DFT results

Crystal  Symmetry  Case  Functional  Remark  Result
amorphous indium gallium zinc oxide with an atomic ratio of In:Ga:Zn = 5:1:6  -  Zn atom (bonded to 4 O; 3.44 Å from the defect) at an O vacancy holding one H (charge -1; as H on metal; the missing O was bonded to 2 In and 2 Zn; nearest metals In at 1.6 Å, In at 1.9 Å, In at 2.5 Å, Zn at 2.5 Å and Zn at 2.8 Å)  r²SCAN  not checked against measurements; a learned potential made the glass; it may ionize in a larger cell; metals trap two of the electrons, and in HSE06 such forms are almost never as stable as charge +1; includes a lasting rearrangement of the glass; without the cell's charged background, about 0.2 eV higher per unit of positive charge; with the core hole its sign may differ  Zn 1s XPS binding energy shift (initial-state approximation) referenced to the mean of all Zn sites in the defect-free film 0.03 eV; initial-state chemical shift of the Zn 1s XPS binding energy from the same atom's defect-free value -0.02 eV
α-cristobalite SiO2(101) with 4.9 F per nm²  -  etch step (*O)SiF3 + H(g) → *O• + SiHF3(g) (H• breaking the last Si-O back bond, from the Si side; once the site has reacted with 2 HF), 1.63 nm² cell  HSE06-D3(BJ)//r2SCAN+rVV10 with a ωB97M-V cluster correction  not checked against measurements  pre-reaction adsorption energy, negative for a bound state 0.04 eV; reaction energy from the separated reactants to the separated products 2.11 eV; reaction energy to the adsorbed products, referenced to the separated reactants, excluding desorption 1.72 eV; ΔE_des of the gaseous product 0.39 eV
amorphous In-Ga-O with In:Ga = 1:1  -  O atom (bonded to 3 In; 3.05 Å from the defect) at an O vacancy holding two H (charge +2; as one H on metal and a hydroxyl; the missing O was bonded to 1 In and 2 Ga; nearest metals Ga at 1.8 Å, Ga at 1.9 Å, In at 2.4 Å, Ga at 3.4 Å and In at 3.8 Å)  LAK on r2SCAN geometries  such values missed their lab check; a learned potential made the glass; the sign means little, as η is near 1  NQCC C_Q for ¹⁷O 3.24 MHz
amorphous InGaZnO4 generated with a cooling rate of 270 K/ps  -  In atom (bonded to 6 O; 2.18 Å from the defect) at an O vacancy (charge +2; the missing O was bonded to 1 In and 2 Ga; nearest metals Ga at 2.1 Å, In at 2.2 Å, Ga at 2.4 Å, Zn at 3.0 Å and Ga at 3.0 Å)  LAK on r2SCAN geometries  such values missed their lab check, which had only other elements; a learned potential made the glass; includes a lasting rearrangement of the glass  ¹¹⁵In quadrupolar coupling constant C_Q 93 MHz
slab model of the monoclinic HfO2 (100) surface (P21/c, free-standing, 6 cation layers)  -  bare slab, in-plane cell relaxed, areas from the unrelaxed cell  r2SCAN+rVV10  not checked against measurements  lower principal in-plane strain from the bulk's lattice (positive if tensile) -0.44 %; higher principal in-plane strain from the bulk's lattice (positive if tensile) 0.33 %; energy gained by relaxing the in-plane lattice 0.6 meV per cation
amorphous SiO2 between Ru(0001) electrodes with 1.1 more O per nm²  -  mean line of the regular Si atoms 3 to 5.5 Å from the metal in the amorphous SiO2 in a stack  LAK ΔSCF on r2SCAN geometries  one small model of the interface; the oxide's binding energies are probably too high  Si 2p XPS peak position in binding energy (EF = 0, calibrated to one measured peak) 103.86 eV
amorphous indium gallium zinc oxide with an atomic ratio of In:Ga:Zn = 1:4:1  -  O atom (bonded to 1 In and 2 Ga; 2.95 Å from the defect) at interstitial H (charge -1; as H on metal; nearest metals Ga at 1.6 Å, Ga at 2.9 Å, Ga at 3.1 Å, In at 3.2 Å and In at 3.2 Å)  r²SCAN  such values missed their lab check; a learned potential made the glass; usually not the lowest form at this charge; includes a lasting rearrangement of the glass  NQCC C_Q for ¹⁷O 6.20 MHz; electric-field-gradient (EFG) asymmetry η 0.33
reaction MoH2Cp2(g) + 10 H2O2(g) → Mo(s) + 10 CO2(g) + 16 H2(g)  -  -  CCSD(T) with measured sublimation enthalpies  -  enthalpy of reaction at 298 K -29.30 eV
adsorbate-free wurtzite ZnO(10-10)  -  ligand transfer O* + BBr3 → O-BBr2* + Br*, which hands Br to a top Zn atom (originally bonded to 3 O), lateral cell area of 1.34 nm²  rev-vdW-DF2//r2SCAN+rVV10  not checked against measurements  ΔE_rxn (separated reactants → product) -3.03 eV
cubic gold (Au)  Fm-3m  H interstitial, H2 partial pressure of 1 bar, provided no compound precipitates  PBEsol on rescaled r2SCAN geometries  -  log₁₀ solubility of H (H/host atomic ratio) at 100 °C -11.9; log₁₀ solubility of H (H/host atomic ratio) at 400 °C -7.7; log₁₀ solubility of H (H/host atomic ratio) at 800 °C -5.6
near-interface regular Si-Si bond in Si4O5N2 on Si(001)  -  1.0 Å into the Si from interface 1, total charge 0, reaction: among the atoms of Si-Si + HCl, a step that breaks Si-Si and Cl-H and forms Si-H, Si-Cl and Si-H  r2SCAN + transition-state theory with a kT/h prefactor  one path at one site in one model; a more direct path may be much lower; not checked against measurements  log10 of the ZPE-corrected forward rate constant in s⁻¹ at 125 °C 0.7; log10 of the ZPE-corrected forward rate constant in s⁻¹ at 400 °C 5.9; log10 of the ZPE-corrected reverse rate constant in s⁻¹ at 125 °C 3.5; log10 of the ZPE-corrected reverse rate constant in s⁻¹ at 400 °C 7.6
O-vacancy defect in a-In-Ga-Zn-O of metal composition In:Ga:Zn = 3:1:1 (atomic)  -  S3 (168-atom structural model)  r2SCAN + transition-state theory  a learned potential made the glass; not checked against measurements  log10 of the defect diffusion coefficient in cm²/s for charge state +2 at 100 °C -19.0; log10 of the defect diffusion coefficient in cm²/s for charge state +2 at 200 °C -15.5; log10 of the defect diffusion coefficient in cm²/s for charge state +2 at 300 °C -13.3; log10 of the defect diffusion coefficient in cm²/s for charge state +2 at 400 °C -11.7
4H-SiC  P63mc  La on C's site, on the 2b site with 4 Si neighbours at a mean 1.88 Å  r2SCAN with HSE06 band edges  less sure for a partly filled d or f shell; the host's gap may be too narrow; this method missed its lab check  (0/-) CTL above the VBM 2.34 eV; (0/-) CTL below the CBM 0.80 eV
CH3CNHCH3 adsorbed on the Ni/Si-terminated NiSi(111) surface  -  -  r2SCAN+rVV10//rev-vdW-DF2  the same calculation in rev-vdW-DF2 missed its lab check  formation energy E_f with respect to gaseous CH4, NH3 and H2 1.75 eV
fluorine substituting for oxygen in amorphous gallium zinc oxide with Ga:Zn = 1:2  -  EF at CBM, vs. ½F2 and ½O2, original O-site coordination: 1 Ga (1.89 Å) + 3 Zn (1.96, 2.01, 2.02 Å)  HISS  a learned potential made the glass; not checked against measurements; one site in one model; the ion has left its site, so it's more like an interstitial near a neutral vacancy  formation energy in charge state -1 0.16 eV
gas-phase dissociative ionization e⁻ + mmp → Me2CO + CH2OMe⁺ + 2 e⁻  -  parent molecule: 1-methoxy-2-methyl-2-propoxyl radical  PBE0-D3(BJ)//ωB97X-D3(BJ)  not checked against measurements  thermochemical threshold at 0 K 7.15 eV